DFT results

Q: What does r2SCAN give for monoclinic LaFeGa (space group No. 12)?
A: The principal EFG component Vzz at the Ga site is 8.34 ×10²¹ V/m², the asymmetry parameter η of the Ga EFG tensor is 0.59, the magnitude of the Ga quadrupole coupling constant is 34.5 MHz and the frequency of the uppermost Ga NQR line is 18.2 MHz.

Task: estimate the r2SCAN result for monoclinic Y2Zr3Ni4 (space group No. 14).
Answer: principal EFG component Vzz at the Y site 5.76 ×10²¹ V/m² and asymmetry parameter η of the Y EFG tensor 0.29

Q: What does r2SCAN give for Hf2ZrNiPd3As4 (space group Pm)?
A: The principal EFG component Vzz at the Zr site is -4.98 ×10²¹ V/m², the asymmetry parameter η of the Zr EFG tensor is 0.99, the magnitude of the Zr quadrupole coupling constant is 21.2 MHz, the frequency of the uppermost Zr NQR line is 5.62 MHz, the principal EFG component Vzz at the Ni site is 1.04 ×10²¹ V/m² and the asymmetry parameter η of the Ni EFG tensor is 0.38.

Q: What does r2SCAN give for monoclinic Ca2Bi2O2Se3 (space group No. 12)?
A: The principal EFG component Vzz at the Ca site is 3.29 ×10²¹ V/m², the asymmetry parameter η of the Ca EFG tensor is 0.67, the magnitude of the Ca quadrupole coupling constant is 3.24 MHz, the frequency of the uppermost Ca NQR line is 0.662 MHz, the principal EFG component Vzz at the Bi site is -21.9 ×10²¹ V/m² and the asymmetry parameter η of the Bi EFG tensor is 0.29.

Q: What does r²SCAN+rVV10 give for hexagonal Fr2NaBi (space group No. 194)?
A: The principal EFG component Vzz at the Bi site is -2.76 ×10²¹ V/m², the asymmetry parameter η of the Bi EFG tensor is 0.00, the magnitude of the Bi quadrupole coupling constant is 28.2 MHz and the frequency of the uppermost Bi NQR line is 4.70 MHz.

Q: What does r2SCAN give for tetragonal Rb2SrP4O12 (space group No. 82)?
A: The principal EFG component Vzz at the Rb site is -5.08 ×10²¹ V/m², the asymmetry parameter η of the Rb EFG tensor is 0.28, the magnitude of the Rb quadrupole coupling constant is 16.4 MHz, the frequency of the uppermost Rb NQR line is 8.31 MHz, the principal EFG component Vzz at the Sr site is -1.10 ×10²¹ V/m² and the asymmetry parameter η of the Sr EFG tensor is 0.00.

Q: What does r²SCAN+rVV10 give for trigonal Ra2CaTe3 (space group No. 164)?
A: The principal EFG component Vzz at the Ra site is -5.11 ×10²¹ V/m², the asymmetry parameter η of the Ra EFG tensor is 0.00, the principal EFG component Vzz at the Ca site is 0.66 ×10²¹ V/m², the asymmetry parameter η of the Ca EFG tensor is 0.00, the magnitude of the Ca quadrupole coupling constant is 0.648 MHz and the frequency of the uppermost Ca NQR line is 0.139 MHz.

Q: What does r2SCAN give for Mg17InAl11 (space group Cm)?
A: The principal EFG component Vzz at the In site is -2.07 ×10²¹ V/m², the asymmetry parameter η of the In EFG tensor is 0.68, the magnitude of the In quadrupole coupling constant is 38.7 MHz and the frequency of the uppermost In NQR line is 6.19 MHz.